PBEsol on r2SCAN geometries predicts that vacancy-assisted Hf migration in niobium trialuminide [#139] (substituting for Al, as a complex with a vacant Al site) (remark: not checked against measurements) has an E_b(solute–vacancy), with E_b > 0 for attraction of 0.18 eV.
LAK on r2SCAN geometries gives an O atom (bonded to 2 In, 1 Ga and 1 Zn; 2.74 Å from the defect) at an O vacancy with one H 2.9 Å away (charge -1; as H on metal; the missing O was bonded to 2 In, 1 Ga and 1 Zn; the metals nearest to the vacant site are Ga at 1.6 Å, In at 1.9 Å, Zn at 2.3 Å, In at 2.3 Å and Zn at 3.0 Å) in amorphous 2:1:1 indium-gallium-zinc oxide (remark: such values missed their lab check; a learned potential made the glass; it may ionize in a larger cell; metals trap two of the electrons, and in HSE06 such forms are almost never as stable as charge +1) a ¹⁷O C_Q of -3.12 MHz.
ωB97X-D3(BJ) predicts that gaseous TaCl3(OiPr)2⁺ (doublet, cation of: trichlorodiisopropoxotantalum) has a lowest Hirshfeld spin population among the chlorine atoms of 0.00, a maximum Hirshfeld spin population ρ_s(Cl) of 0.53 and a Hirshfeld spin population on each isopropoxo ligand of 0.00.
r2SCAN+rVV10 predicts that a short-circuited CoSi₂(001)/Hf₀.₅Zr₀.₅O₂(001)/CoSi₂(001) capacitor with a ferroelectric Pca2_1 film and Si-terminated electrodes (8 cation planes thick, ordered alloy, fluorite-type CoSi2 strained to fit the film, abrupt single-domain model, polarization counted from cubic fluorite, with 1/2 H added for each outermost cation at its top interface, polarized away from the top interface, at the interface that the polarization points away from) (remark: not checked against measurements; the electrode is strained by up to 5.1%) has an interfacial Zr–Si contact density (Zr in the film, Si in the electrode) of 3.8 per nm², a shortest Zr(film)–Si(electrode) distance of 3.07 Å, an average Zr–Si contact length (Zr in the film, Si in the electrode) of 3.07 Å, an interfacial Hf–Si contact density (Hf in the film, Si in the electrode) of 11.4 per nm², a shortest Hf(film)–Si(electrode) distance of 3.32 Å and an average Hf–Si contact length (Hf in the film, Si in the electrode) of 3.35 Å.
r2SCAN meta-GGA gives an O atom (bonded to 1 Ga and 3 Zn; 2.98 Å from the defect) at an O vacancy (charge 0; the missing O was bonded to 1 Ga and 3 Zn; nearest metals Zn at 1.7 Å, Zn at 1.8 Å, Zn at 1.9 Å, Ga at 3.0 Å and Zn at 3.2 Å) in amorphous gallium-zinc oxide (1:2 Ga:Zn) (remark: such values missed their lab check; a learned potential made the glass; includes a lasting rearrangement of the glass) a ¹⁷O C_Q of -3.53 MHz and an asymmetry parameter η of the electric field gradient tensor of 0.81.
HSE06 on r2SCAN geometries gives an O atom (bonded to 4 Zn; 2.49 Å from the defect) at an O vacancy with one H 2.1 Å away (charge -1; as H on metal; the missing O was bonded to 1 Ga and 2 Zn; the metals nearest to the vacant site are Ga at 1.5 Å, Zn at 1.6 Å, Zn at 1.9 Å, Ga at 3.3 Å and Zn at 3.4 Å) in amorphous 1:1:4 indium-gallium-zinc oxide (remark: such values missed their lab check; a learned potential made the glass; it may ionize in a larger cell; metals trap two of the electrons, and in HSE06 such forms are almost never as stable as charge +1; the sign means little, as η is near 1) a ¹⁷O C_Q of -2.22 MHz.
HSE06-D3(BJ) on r2SCAN+rVV10 geometries gives a bilayer of GaSe-type GaInS2 (S-Ga-In-S from the bottom) on GaSe in AbbA AccA stacking (bottom-up stacking notation, uppercase anions, strained into a commensurate 1×1 cell) (remark: not checked against measurements) a potential step (top vacuum minus bottom vacuum) of -375.4 mV.
r2SCAN+rVV10 on rescaled rev-vdW-DF2 geometries gives In substituted for one Ti atom 0.2 Å below the TiN(100) surface (In shifts off the site during geometry optimization) (remark: the same calculation in rev-vdW-DF2 missed its lab check on pure metals; run without spin, though it may be magnetic) a formation energy of substitutional In at the Ti site relative to InH₃(g) − 3/2 H₂(g) and Ti(s) of 1.22 eV and a solute segregation energy (zero at the corresponding site 4.2 Å deep, negative where this site is more stable) of -2.79 eV.
r2SCAN+rVV10 predicts that MoO2Cl2 adsorbed on amorphous Ta2O5 with 4.7 OH per nm² (coverage 0.79 per nm², intact) (remark: distant slab atoms move, so it may depend on the cell's size; one small patch, and a learned potential made the glass; the surface is metastable, as it has a lower form) has a d_min(Mo_ads-O_surf) of 2.05 Å, a d_min(O_ads-Ta_surf) of 2.19 Å, a smallest H-acceptor separation among surface-donated O-H···Cl hydrogen bonds of 2.22 Å, a largest change in Mo–Cl bond distance upon adsorption of 0.171 Å and a largest change in Mo–O bond distance upon adsorption of 0.094 Å.
RPBE gives Ta hopping along the Rh/TiN coincidence interface (Rh(111) ∥ TiN(111), Ti-terminated) (16:13 supercell match, relative rotation 13.9°, with the strain (-0.4% and -0.4%) applied to TiN) (remark: the same calculation in r2SCAN missed its lab check; an idealized interface; metastable, as the host can rebuild around the defect) an activation energy for diffusion along [1̄01] (including any defect formation energy) of 3.06 eV, an activation energy for diffusion along [12̄1] (including any defect formation energy) of 3.06 eV, a change in diffusion activation energy from bulk to boundary (direction of lowest activation energy) of -0.39 eV and a Q_gb − Q_v + E_seg (minimum over directions, E_seg < 0 for segregation) of -0.24 eV.
r2SCAN+rVV10 gives one O atom on free-standing graphene with a six-atom hole (one ring) whose 6 rim atoms are replaced by O (remark: r2SCAN+rVV10 missed the one such barrier measured; the top is that of leaving the landing site, not of the opening itself; changing places with one of the sheet's atoms may be far easier) an energy of the penetration transition state with respect to the isolated atom of -0.16 eV, a through-sheet TS energy relative to ½ O₂ of 2.65 eV and an E_TS for crossing the sheet vs an adatom on the pristine sheet of 1.64 eV.
DFT-LDA predicts that wz-GaN:Mg,Si with 8.33% Mg and 8.33% Si as percentages of all cation sites ((0001) film, biaxial strain ε = +2%, one quasi-random cation arrangement in a Ga₄₀Mg₄Si₄N₄₈ cell) (remark: the same calculation in r2SCAN+rVV10 missed its lab check) has an optical dielectric constant normal to the c-axis of 5.66 and an ε∞ (E ∥ c) of 5.71.
r2SCAN molecular dynamics gives a lattice N atom given an initial recoil energy in boron nitride (h-BN structure, bonded to 3 B, 192-atom cell, 0 K, r2SCAN+rVV10 lattice parameters, PKA direction [1 -0.55 -0.45 -0.43] in four-index notation, 45° off-bond, 0.6 Å impact parameter on the N atom 5.0 Å ahead) (remark: not checked against measurements) a total formation energy of the relaxed defects left by a recoil of 24.8 eV of 9.34 eV.
rev-vdW-DF2 on r2SCAN+rVV10 geometries gives the reaction La-O + HCl → La-Cl + H-O of one molecule with one La-O bond in amorphous La₂Hf₂O₇ network (one 2.41 Å target bond screened for a low TS and a low product, attacked La coordinated by 6 O, leaving O coordinated by 1 Hf and 2 La at 86° and 117° to the bond) (remark: the same calculation in r2SCAN+rVV10 missed its lab check on reaction energies; a learned potential made the glass; other bonds change too; the search is unsure in glasses with a metal; the molecule falls apart with no barrier; the attacked bond doesn't fully break; the energy may include a settling of the glass) a reaction energy relative to the gas-phase molecule and the pristine glass (negative = exothermic) of -2.03 eV.
ωB97M-V/C-PCM//B3LYP-D4 gives the aqueous-phase reaction SiH₃-SiH₃ + HF₂⁻ (Si–Si cleavage, Si cluster model) (no added explicit waters, c(etchant) = 1 mol dm⁻³, via an associative pathway) (remark: this method missed its lab check; B3LYP-D4 and ωB97M-V disagree, so the saddle may be misplaced; with so few waters the barrier may be far off) a ΔG‡ at 25 °C (maximum rise in G from the reactants or any prior minimum) of 71.0 kJ/mol and a per-bond log10 TST rate (rate in s⁻¹) for 1 M etchant at T = 25 °C of 0.4.
PBEsol on HSE06 geometries predicts that Cr on Ge's site in rutile GeO2 [P42/mnm] (charge +1, spin 1/2, about D2h symmetry, nucleus: O with 1 Cr at 1.84 Å and 2 Ge at 1.90 to 1.96 Å, 1.84 Å from the atom with the most spin, mean of 4 alike) has a ¹⁷O hyperfine coupling (A_xx + A_yy + A_zz)/3 of 3.83 MHz, a ¹⁷O anisotropic hfi parameter (A∥ − a)/2 of 6.15 MHz, a ¹⁷O quadrupolar coupling constant C_Q of 3.46 MHz and a local spin population from Voronoi analysis of -0.021 electrons.
LAK on r2SCAN geometries predicts that an O atom (bonded to 2 In and 2 Zn; to 2 In and 1 Zn without the defect; 3.84 Å from the defect) at interstitial H (charge -1; as H on metal; nearest metals In at 1.8 Å, Zn at 1.9 Å, Ga at 2.7 Å, Zn at 2.8 Å and In at 3.6 Å) in amorphous 2:1:2 indium-gallium-zinc oxide (remark: such values missed their lab check; a learned potential made the glass; usually not the lowest form at this charge; includes a lasting rearrangement of the glass) has a ¹⁷O C_Q of 3.00 MHz.
transition-state theory with Eckart tunneling on PBE0-D3(BJ)//ωB97X-D3(BJ) predicts that the gas-phase protolysis Ti(N(CH3)2)3Cp + HI → Ti(N(CH3)2)3I + CpH (remark: the same calculation in ωB97M-V missed its lab check on rates; a far lower saddle may exist) has a log10 of the high-pressure-limit rate constant (cm³ molecule⁻¹ s⁻¹) at 100 °C of -25.9, a log10 of the high-pressure-limit rate constant (cm³ molecule⁻¹ s⁻¹) at 200 °C of -23.4, a log10 of the high-pressure-limit rate constant (cm³ molecule⁻¹ s⁻¹) at 300 °C of -21.8 and a log10 of the high-pressure-limit rate constant (cm³ molecule⁻¹ s⁻¹) at 400 °C of -20.6.
RPBE//rev-vdW-DF2 gives the reaction AlH3(N(CH3)3)* → AlH2(N(CH3)3)* + H* on Mo(110) precovered with 2.3 (Cp) per nm² (1.75 nm² cell) a saddle-point energy with respect to the gaseous reactant of -1.63 eV.
r2SCAN meta-GGA predicts that a Zn atom (bonded to 3 O; to 4 O without the defect; 1.42 Å from the defect) at an O vacancy (charge 0; the missing O was bonded to 1 In and 2 Zn; nearest metals Zn at 1.4 Å, Zn at 1.7 Å, In at 1.9 Å, Zn at 3.4 Å and Zn at 3.5 Å) in amorphous indium-zinc oxide (1:1 In:Zn) (remark: such values missed their lab check; a learned potential made the glass; the sign means little, as η is near 1) has a C_Q (e²qQ/h) of ⁶⁷Zn of 15.1 MHz and an asymmetry parameter η of the electric field gradient tensor of 0.95.
HSE06 on r2SCAN geometries gives interstitial Ir in amorphous Ta₂O₅ (E_F = (E_VBM + E_CBM)/2) (remark: not checked against measurements; a learned potential made the glass) an energetically favoured charge state of 3 e.
LC-ωPBE-D3(BJ)/SMD//B3LYP-D4 gives neutral Y–O bond hydrolysis in YCl₂(H₂O)–OY(OH)₂(H₂O) (Y₂O₃ cluster model) in water (+3 explicit H2O, pure H2O, hydrolysis) (remark: this method missed its lab check; includes the metal's uptake of water; the metal may hold too few waters; forms with a further bridge, which can be much lower, were left out) a free energy of the pre-reaction complex with respect to the isolated reactants at 25 °C of -101.4 kJ/mol.
r2SCAN meta-GGA gives an As dangling bond (backed by two Ga and one Al) with O in place of the As near the interface of Al2O3 on As-terminated GaAs(001) (1.0 Å into the GaAs from interface 2, the lower As-terminated (001) face of GaAs against Al2O3) (remark: one site in one model; not checked against measurements) a passivation reaction energy (negative if exothermic) exchanging atoms with O2 molecules and grey As (Fermi level at mid-gap of GaAs) of -1.83 eV.
r2SCAN meta-GGA predicts that Pd diffusing interstitially in wurtzite zinc(II) oxide (path: the lowest for long-range travel, charge 0) (remark: not checked against measurements) has a migration energy ΔE_m of 0.90 eV.
r2SCAN on HSE06 geometries gives Mg on Al's site next to a vacancy of Al in theta-Al2O3 [C2/m] (charge -1, spin 3/2, on the Al site with 4 O at a mean 1.77 Å and the Al site with 6 O at a mean 1.93 Å, about Cs symmetry, nucleus: Al with 6 O at 1.85 to 1.95 Å, part of the defect, 3.6 Å from the atom with the most spin) (remark: the ground state is unsure; the isotropic part lacks core polarization) an isotropic hyperfine parameter a for ²⁷Al of -4.02 MHz and a ²⁷Al dipolar hyperfine coupling b (A_∥ = a_iso + 2b) of -0.24 MHz.
harmonic transition-state theory on optB88-vdW//rev-vdW-DF2 gives the transfer of one hydrogen atom from SiH₃N(CH₃)₂* to the surface, leaving SiH₂N(CH₃)₂*, on CoSi(100) (Co/Si-terminated, 4.3 preadsorbed PF₃/nm²) (cell cross-section 1.17 nm^2) (remark: the same calculation in rev-vdW-DF2 missed its lab check on clean surfaces' barriers; an adsorbed state may be short-lived; may be too fast, as any rise to the separated fragments isn't counted) a log10 of the forward rate coefficient in s⁻¹ at 200 °C of 9.5, a log10 of the forward rate coefficient in s⁻¹ at 300 °C of 9.9 and a log10 of the forward rate coefficient in s⁻¹ at 400 °C of 10.2.
HSE06 hybrid DFT gives a B dopant on a Be site (B_Be) in bromellite (beryllia) (overall spin moment 0 μB when the defect charge is -3, 1 μB when it is -4, metastable arrangement when it is -4) (remark: the same atoms are lower as another defect; an unsure charge correction; one vibration describes it poorly; such values missed their lab check) a Huang–Rhys factor in charge state -3, starting from the geometry of charge state -4 of 31, an effective harmonic phonon energy of the q = -3 potential energy curve in the -3/-4 configuration coordinate diagram of 66 meV, a Huang–Rhys factor in charge state -4, starting from the geometry of charge state -3 of 32, an effective harmonic phonon energy of the q = -4 potential energy curve in the -3/-4 configuration coordinate diagram of 53 meV and an emission linewidth at 0 K for hole capture by the -4 charge state of 0.75 eV.
r2SCAN ΔSCF on r2SCAN+rVV10 geometries gives a C atom (in a molecule with no bond to the surface; bonded to H, C and N; one of 2 alike) of intact adsorbed imidazole on amorphous SiO₂ with 4.1 OH groups/nm² (adsorbed at a surface density of 0.69 × 10¹⁴ per cm²) (remark: not checked against measurements; one small patch, and a learned potential made the glass; the surface is metastable, as it has a lower form) a core-level C 1s binding-energy shift (relative to C bonded to H, C and N in gaseous imidazole, a mean over 2 such atoms) of -0.28 eV, an initial-state part of the C 1s shift (relative to C bonded to H, C and N in gaseous imidazole, a mean over 2 such atoms) of 0.48 eV and a final-state (screening) part of the C 1s shift (relative to C bonded to H, C and N in gaseous imidazole, a mean over 2 such atoms) of -0.76 eV.
LAK on r2SCAN geometries gives an O atom (bonded to 3 Ga; to 2 Ga without the defect; 3.86 Å from the defect) at interstitial H (charge -1; as a hydroxyl; nearest metals Ga at 2.3 Å, Ga at 2.7 Å, Ga at 2.7 Å, Ga at 2.7 Å and In at 2.8 Å) in amorphous indium-gallium oxide (1:5 In:Ga) (remark: such values missed their lab check; a learned potential made the glass; metals trap two of the electrons, and in HSE06 such forms are almost never as stable as charge +1; includes a lasting rearrangement of the glass) a ¹⁷O C_Q of 4.66 MHz.
HSE06+D3(BJ)//r2SCAN+rVV10 predicts that Rh_6 supported on CH₃-passivated Si(111), every top-layer Si atom capped by a single CH₃ (lowest-lying isomer found, unreacted with the support) (remark: the same calculation in r2SCAN+rVV10 missed its lab check; may include a change of the surface itself; an atom lies within the surface; the lowest form lies wholly beneath the top layer; the flat form isn't level) has a binding energy per atom relative to isolated adatoms (positive = bound) of 1.06 eV.
DD-RSH-CAM predicts that a Ti dopant on an In site (Ti_In) in Al₃InP₄ [#215] (atomically ordered alloy) (remark: this method missed its lab check on levels) has a spectral width of the emission at T = 300 K (e⁻ capture, initial q = +1) of 0.30 eV.
DLPNO-CCSD(T)/CBS//B3LYP-D4 plus ωB97M-V/SMD solvation gives the reaction CH₃C(O)OOH(aq) + Si(OH)₃(Si(SiH₃)₃)(aq) → CH₃COOH(aq) + Si(OH)₃(OSi(SiH₃)₃)(aq) (in pure water, 1 M undissociated molecules, continuum solvation only) (remark: checked against only a few measurements) a Gibbs free energy of reaction at 25 °C of -517.0 kJ/mol.